According to r²SCAN, NiAuAg3In in P-6m2 has a volume of 17 Å³/atom.
At the r²SCAN level, ordered Mg0.6Cd0.2Zn0.2Se0.2Te0.8 in #8 shows a formation energy of -0.9 eV/atom.
At the r²SCAN level, V5S8 in C2/m (+0.5% biaxial strain in the (100) plane) shows a net magnetic moment of 0.7 μB/atom.
According to r2SCAN+rVV10, ordered Mo0.5W0.5Co2Ni in #65 has a volume of 11 Å³/atom.
At the PET-OMAD-S (machine-learned potential) level, the tungsten arsenide WAs2 in #12 shows a volume of 17 Å³/atom.
At the GGA-PBEsol level, Cs2SCl2Br4 in #139 shows a volume of 32 Å³/atom.
At the HSE12s level, the La-Co-Sn compound La2CoSn in #62 shows a calculated band gap of 0.0 eV.
At the r²SCAN level, Pb3TaZr2O9 in P-3m1 (on the lattice of Pb3TaTi2O9) shows a density of states within about 0.4 eV of the Fermi level of 0.288 states/eV per atom.
According to LDA, V2OH2F2 in #15 has a net magnetic moment of 0.6 μB/atom.
At the rMS-RPBEl level, In4GaAlN3As3 in #8 (at 15 GPa) (remark: doubtful: the cell's symmetry or starting geometry may have kept it from a lower structure) shows a density of states within about 0.4 eV of the Fermi level of 0.189 states/eV per atom.
According to r²SCAN, Ta2NbMo3 in R-3m has a formation energy of 0.0 eV/atom.
At the SevenNet-l3i5+D3(BJ) (machine-learned potential) level, C4H10N2O2 in #62 (+0.8% biaxial strain in the (100) plane) shows an energy relative to the unstrained cell of 0.173 meV/atom and a mean in-plane stress, positive in tension of 0.359 GPa.
According to r²SCAN, the titanium indium oxide Ti6In2O in #225 has a volume of 16 Å³/atom.
According to HSE06+D3(BJ), MgVI4 in C2/m (spins parallel) has a calculated band gap of 3.6 eV.
At the r2SCAN+rVV10 level, Ru2PtAl3 in Cmmm shows a formation energy of -0.9 eV/atom.
At the HSE level, ordered Sr0.5Ca0.5PdAl2Si in #5 (+2.4% biaxial strain in the (100) plane) shows a volume of 20 Å³/atom.